With HSE06 ΔSCF on r²SCAN+rVV10 geometries, we obtain for a Cl atom (bonded to Ge of the surface; one of 2 alike) of reacted GeCl4 (split into Cl2Ge (on Ge) and 2 × Cl (on Ge)) on adsorbate-free Ge(100) with buckled Ge-Ge dimers in a p(2×2) arrangement (adsorbed at an areal density of 0.78/nm²) (remark: its lab check passed, but had no case like this; other products may be lower) a Cl 2p3/2 binding energy (referenced to the vacuum level of the adsorbate-free surface, calibrated to one measured line) of 202.81 eV.
With RPBE ΔSCF on r²SCAN+rVV10 geometries, we obtain for a Cl atom (bonded to Si) of intact adsorbed SiCl3 on bare Cu(111) slab (adsorbed at an areal density of 1.14/nm²) (remark: its lab check passed, but had no case like this) a Cl 2p3/2 binding energy (referenced to the Fermi level, calibrated to one measured line) of 199.07 eV.
Calculations on a Cl atom (bonded to Ta; Cl-Ta 2.31 Å) of intact adsorbed TaCl5 on clean monoclinic HfO2(001) slab (adsorbed at an areal density of 0.95/nm²) with HSE06 ΔSCF on r²SCAN+rVV10 geometries (remark: its lab check passed, but had no case like this; the surface is metastable, as it has a lower form; at best metastable, as a reacted form is lower) yield a Cl 2p3/2 binding energy (referenced to the vacuum level of the adsorbate-free surface, calibrated to one measured line) of 204.58 eV.
With r²SCAN ΔSCF on r²SCAN+rVV10 geometries, we obtain for a Cl atom (bonded to Si; one of 6 alike) of intact adsorbed Si2Cl6 on NH2- and H-passivated Si(100)-2×1 (one of each per dimer, NH2 lining one side of the row and H the other) (adsorbed at an areal density of 0.85/nm²) (remark: its lab check passed, but had no case like this) a Cl 2p3/2 binding energy (referenced to the vacuum level of the adsorbate-free surface, calibrated to one measured line) of 203.50 eV.
With r²SCAN ΔSCF on r²SCAN+rVV10 geometries, we obtain for a Cl atom (in Cl3V; bonded to V; accepting an H bond from O; one of 2 alike) of the adsorbed product of the step O-H* + VCl4 → O-VCl3* + HCl on hydroxylated α-cristobalite SiO2(101) (single silanols, 4.9 OH/nm²) (adsorbed at an areal density of 0.61/nm²) (remark: its lab check passed, but had no case like this; the product may have lower forms) a Cl 2p3/2 binding energy (referenced to the vacuum level of the adsorbate-free surface, calibrated to one measured line) of 204.60 eV.
With PBEsol ΔSCF on r²SCAN+rVV10 geometries, we obtain for a Cl atom (in BCl2; bonded to B; one of 2 alike) of reacted BCl3 (split into BCl2F (with F from the slab, with no bond to the surface) and Cl (on Al)) on AlN(10-10), with one F on each top Al and one H on each top N (adsorbed at an areal density of 1.08/nm²) (remark: its lab check passed, but had no case like this; other products may be lower) a Cl 2p3/2 binding energy (referenced to the vacuum level of the adsorbate-free surface, calibrated to one measured line) of 206.34 eV.
Calculations on a Cl atom (in Cl2Zr; bonded to Zr; one of 2 alike) of the adsorbed product of the step O-H* + O-ZrCl3* → (O)2ZrCl2* + HCl (earlier: ZrCl4 binds at O-H and loses Cl as HCl) on hydroxylated α-Al2O3(0001), with 15.3 bridging OH per nm² (coverage 0.73 per nm²) with PBEsol ΔSCF on r²SCAN+rVV10 geometries (remark: its lab check passed, but had no case like this; the product may have lower forms) yield a Cl 2p3/2 binding energy (referenced to the vacuum level of the adsorbate-free surface, calibrated to one measured line) of 202.61 eV.
Calculations on an added Cl atom (bonded to 1 Si at 2.14 Å and 1 Hf at 2.73 Å with an angle of 113°; 1.0 Å into the amorphous HfO2 from the interface) at a Si dangling bond (backed by three Si) with added Cl (charge 0; at the interface) in a stack of HfO2 on Si(001) with PBEsol ΔSCF on HSE06 geometries (remark: atoms' shifts narrowly missed their lab check; one small model of the interface) yield a Si-VBM-referenced Cl 2p3/2 binding energy Eb with single-line calibration to experiment of 199.46 eV.